Simulation summary

rhombohedral HfSi<sub>5</sub>N<sub>8</sub> [R-3m, rhombohedral] by GFN1-xTB (tight binding) (remark: doubtful) => m<sub>e</sub>* 2.84 m_e
wurtzite aluminium arsenide by PBE (remark: doubtful) => m<sub>e</sub>* 0.19 m_e [lab value: AlAs (zinc blende, F-43m): electron mass 0.71 m_e (density-of-states)]
tetragonal ordered Al<sub>0.5</sub>In<sub>0.5</sub>N [P4/mmm, tetragonal] by SCAN => m<sub>e</sub>* 0.18 m_e
rhombohedral YGaN<sub>2</sub> [R-3m, rhombohedral] by WC => m<sub>e</sub>* 0.41 m_e
rhombohedral ordered Na<sub>0.5</sub>Li<sub>0.5</sub>TaO<sub>3</sub> [R3, rhombohedral] by PBE => m<sub>e</sub>* 0.91 m_e
trigonal CdZn<sub>5</sub>S<sub>6</sub> [P3m1, trigonal], pressure: 0.5 GPa by PBE+D3(BJ) => m<sub>e</sub>* 0.19 m_e
HfZrO4 [Pc] by PBEsol => m<sub>e</sub>* 1.36 m_e
α-BeCl2 [Ibam] by r2SCAN+D3(BJ) => m<sub>e</sub>* 0.62 m_e
monoclinic K<sub>3</sub>TaNb<sub>2</sub>O<sub>9</sub> [Cm, monoclinic], (100) in-plane biaxial strain of +2% by PBEsol => m<sub>e</sub>* 0.61 m_e
Ca3NSb [Pm-3m] by PBE (remark: doubtful: the gap is so narrow that the bands may be inverted) => m<sub>e</sub>* 0.12 m_e
4H-carborundum [P6<sub>3</sub>mc, hexagonal], +2% biaxial strain in (11-20), no Poisson relaxation by r²SCAN => m<sub>e</sub>* 0.35 m_e [lab value: unstrained SiC (4H, P63mc): electron mass 0.36 m_e (300 K)]
W2MoO9 [P-3m1], -0.8% uniaxial strain along [0001] by PBE (remark: doubtful: the gap is so narrow that the bands may be inverted) => m<sub>e</sub>* 0.21 m_e
monoclinic ordered Cd<sub>0.5</sub>Zn<sub>0.5</sub>WO<sub>4</sub> [P2, monoclinic] by PBEsol+U => m<sub>e</sub>* 1.88 m_e
tetragonal ordered Hf<sub>0.75</sub>Zr<sub>0.25</sub>O<sub>2</sub> [I-42m, tetragonal], (100) in-plane biaxial strain of +2.4% by PBEsol => m<sub>e</sub>* 1.37 m_e
BaSrTi2O6 [Fm-3m] by PBEsol => m<sub>e</sub>* 0.55 m_e
YBiIn2O6 [P-3m1], +4.5% biaxial strain in the (0001) plane by PBE => m<sub>e</sub>* 0.62 m_e
InGaSe2 [P-6m2] by r2SCAN+D3(BJ) => m<sub>e</sub>* 0.12 m_e
cubic ordered Ba<sub>0.5</sub>Ca<sub>0.5</sub>TiO<sub>3</sub> [Fm-3m, cubic] by optB88-vdW => m<sub>e</sub>* 0.56 m_e
trigonal Ga<sub>2</sub>CS [P3m1, trigonal] by PBEsol => m<sub>e</sub>* 0.14 m_e
alpha-lead difluoride, (010) in-plane biaxial strain of +1% by r²SCAN => m<sub>e</sub>* 0.84 m_e
BaTi2O5 [C2/m] by r²SCAN => m<sub>e</sub>* 0.90 m_e
KYSn2O6 [Amm2], at 7.5 GPa by LDA => m<sub>e</sub>* 0.26 m_e
orthorhombic Ti<sub>2</sub>N<sub>2</sub>O [Cmc2<sub>1</sub>, orthorhombic], (100) in-plane biaxial strain of -1% by rSCAN => m<sub>e</sub>* 0.94 m_e
monoclinic ordered Sc<sub>0.875</sub>In<sub>0.125</sub>N [C2/m, monoclinic], ε_[010] = +0.75%, uniaxial by LDA => m<sub>e</sub>* 0.27 m_e
cubic Cs<sub>3</sub>YBr<sub>6</sub> [Fm-3m, cubic], pressure: 3 GPa by r²SCAN (remark: doubtful) => m<sub>e</sub>* 0.86 m_e
orthorhombic LaTiNO<sub>2</sub> [Pmma, orthorhombic], pressure: 15 GPa by PBE (remark: doubtful: the result may have an error that comes from the set-up or the analysis) => m<sub>e</sub>* 0.52 m_e
monoclinic HfMoO<sub>5</sub> [Pm, monoclinic], (001) in-plane biaxial strain of -0.75% by PW91 (remark: doubtful) => m<sub>e</sub>* 0.72 m_e
monoclinic In<sub>2</sub>GaAl<sub>3</sub>N<sub>6</sub> [Cm, monoclinic], (001) in-plane biaxial strain of +0.75% by PBE+D3 => m<sub>e</sub>* 0.18 m_e
monoclinic ruthenium tetraoxide [C2/c, monoclinic], +1.5% biaxial strain in (100), no Poisson relaxation by rev-vdW-DF2 => m<sub>e</sub>* 2.50 m_e
Ga3Al3As5Sb [Cm], +2% biaxial strain in the (001) plane by PBE (remark: doubtful: the gap is so narrow that the bands may be inverted) => m<sub>e</sub>* 0.03 m_e
cubic hafnium nickel stannide [F-43m, cubic], using the HfPdSn cell parameters by r²SCAN => m<sub>e</sub>* 0.58 m_e
monoclinic Ge<sub>2</sub>SiN<sub>4</sub> [Cc, monoclinic], pressure: 4 GPa by PBEsol => m<sub>e</sub>* 0.32 m_e